Σ3 (111)[1-10] symmetric tilt CSL boundary in CsCl-type IrAl with Ir substituted by S, 0.62 nm² per solute atom by RPBE (remark: not checked against measurements; the solute relaxes over 1 Å off that site) => lowest segregation energy, referenced to a substitutional site in bulk IrAl (negative values favour segregation) -1.99 eV